Calculated properties

Ti3O [Immm] by r2SCAN → density 4.89 g/cm³, energy above competing phases 96 meV/atom, cohesive energy 5.66 eV/atom, states at Fermi level 0.76 per eV per atom
CrRh2VO6 [P2_1] by r²SCAN+U → density 6.79 g/cm³, energy above competing phases 56 meV/atom
Li5Cu2Al [R-3m] by PBE → density 2.62 g/cm³, energy above competing phases 18 meV/atom, cohesive energy 2.41 eV/atom, states at Fermi level 0.35 per eV per atom
RhNbO4 [Cmmm] by r2SCAN → density 6.45 g/cm³, cohesive energy 5.90 eV/atom, states at Fermi level 0.133 per eV per atom
LaSbOSe2 [P2/c] by r2SCAN → density 5.68 g/cm³, energy above competing phases -32 meV/atom, cohesive energy 4.75 eV/atom
RuRh4Ga5 [P4/m] by r2SCAN → density 10.60 g/cm³, energy above competing phases 0 meV/atom, cohesive energy 4.91 eV/atom, states at Fermi level 0.21 per eV per atom
RuReO4 [P21] by PBEsol → density 9.25 g/cm³, states at Fermi level 0.42 per eV per atom
BaMnON [P4/nmm] by r2SCAN → density 6.17 g/cm³, cohesive energy 4.90 eV/atom
Ir2Se2BrCl [P3m1] by r²SCAN+rVV10 → density 8.49 g/cm³, cohesive energy 4.33 eV/atom
ScCuSn [F-43m] by PBE → density 6.21 g/cm³, energy above competing phases -109 meV/atom, cohesive energy 4.15 eV/atom, states at Fermi level 0.18 per eV per atom
Mn8CoGa [Pmn21] by r2SCAN → density 6.70 g/cm³, cohesive energy 3.42 eV/atom, states at Fermi level 0.60 per eV per atom
ZrCo2Al5 [I4/mmm] by r2SCAN → density 4.99 g/cm³, energy above competing phases 13 meV/atom, cohesive energy 4.66 eV/atom, states at Fermi level 0.40 per eV per atom
PbAuI7 [C2/c] by PBE → density 2.47 g/cm³, energy above competing phases 8 meV/atom, cohesive energy 1.93 eV/atom
RbCuBr3 [Pbcn] by r2SCAN → density 4.24 g/cm³, energy above competing phases 7 meV/atom, cohesive energy 2.79 eV/atom
AgFeCl3 [R3c] by r2SCAN → density 4.25 g/cm³, energy above competing phases 29 meV/atom, cohesive energy 3.17 eV/atom
aragonite-type PbCO3 by PBE → density 6.28 g/cm³, energy above competing phases -65 meV/atom, cohesive energy 5.43 eV/atom; vs observed: density 6.6 g/cm³ (cerussite, average for mineral), cohesive energy 2358.3 kJ/mol, or 4.8884 eV per atom (298.15 K, atomisation enthalpy at 298 K)